First-principles data

## Ba5Te3SSe (Cm, no. 8), under +1.8% shear between [001] and [010]
PBEsol results
calculated band gap Eg: 1.44 eV

## LiRhSe2 (lithium rhodium selenide) (R-3m, no. 166)
PET-OMAD-S (machine-learned potential) results
remark: without LO-TO splitting
highest-frequency Γ mode without LO–TO splitting: 228 cm-1

## In4AuSb5 (indium gold antimonide) (R3m, no. 160)
rev-vdW-DF2 results
volume per atom: 35.3 Å³/atom

## MoS3 (molybdenum sulfide) (Imma, no. 74)
r²SCAN results
frequency of the lowest Γ-point optical mode (negative values denote imaginary frequencies): -175.4 cm-1

## CsMgSb (P4/nmm)
PET-OMat-S+D3(BJ) (machine-learned potential) results
elastic stiffness constant C44: 8.29 GPa
polycrystalline Poisson's ratio ν (Hill average): 0.254
speed of sound (longitudinal, polycrystalline): 2.906 km s⁻¹
polycrystalline transverse sound velocity: 1.670 km s⁻¹
Debye temperature from elastic constants: 168.4 K

## intermetallic MgTlBi (F-43m, no. 216)
PET-OMat-S (machine-learned potential) results
enthalpy of formation: -0.09 eV per atom

## Ga3AlNAs3 (Pmm2, no. 25)
PET-MAD-S 1.6 (machine-learned potential) results
remark: without LO-TO splitting
highest-frequency Γ mode without LO–TO splitting: 476 cm-1

## PtSe6Br2 (P-1)
r2SCAN+rVV10 results
electron effective mass m*: 0.92 mₑ

## MgLuNO (Pmma)
r2SCAN-L results
volume per atom: 13.6 Å³/atom

## Ca2GeSiN4 (I-4, no. 82)
r2SCAN+D3(BJ) results
calculated band gap Eg: 4.39 eV

## HgCd6SeTe6 (R3m)
PBEsol results
elastic stiffness constant C44: 12.10 GPa
polycrystalline Poisson's ratio ν (Hill average): 0.352
speed of sound (longitudinal, polycrystalline): 3.153 km s⁻¹
polycrystalline transverse sound velocity: 1.507 km s⁻¹
Debye temperature from elastic constants: 156.8 K

## intermetallic BaAuSn (P6_3/mmc, no. 194), (11-20) plane strained biaxially by +0.75%
r²SCAN results
strain component in the direction normal to (11-20): -0.825 %

## intermetallic TaRh2 (Cmcm, no. 63), (010) plane strained biaxially by -1.2%
SevenNet-l3i5 (machine-learned potential) results
remark: without LO-TO splitting
highest-frequency Γ mode without LO–TO splitting: 202 cm-1

## intermetallic LaPdPb (P6_3mc, no. 186)
optPBE-vdW results
volume per atom: 26.1 Å³/atom

## LuFClI (R3m)
SevenNet-l3i5+D3(BJ) (machine-learned potential) results
bulk modulus B0: 27 GPa

## intermetallic CaScPt2Al (I-4m2, no. 119)
LDA results
average DOS within approximately ±0.2 eV of the Fermi level: 0.560 states/eV per atom

## MgAgSn2 (P4/mmm)
LDA results
calculated band gap Eg: 0.00 eV

## intermetallic Ta2PtPd (Cmmm, no. 65), (001) plane strained biaxially by +1.5%
r²SCAN results
remark: doubtful
E_strain: 10.96 meV atom⁻¹

## intermetallic TaPd2Ni (P4/mmm, no. 123)
r²SCAN results
net magnetization: 0.20 μ_B/atom

## B5P3AsSb (R3m, no. 160)
r²SCAN results
remark: doubtful: the gap is so narrow that the bands may be inverted
electron effective mass m*: 0.33 mₑ

## intermetallic Rh5Cu (P4/mmm, no. 123), under 4 GPa pressure
HSE06 results
calculated band gap Eg: 0.00 eV

## CsNaS (P42/mmc)
mBJ results
hole effective mass mh* harmonically averaged over directions: 2.342 mₑ

## Zn2Si2PAs3 (C2, no. 5), (001) plane strained biaxially by +1%
PBEsol results
remark: doubtful
average high-frequency dielectric constant: 12.51
direction-averaged n(0): 3.537

## Hf4N4At3Br (Fmm2)
rVV10 results
volume per atom: 24.7 Å³/atom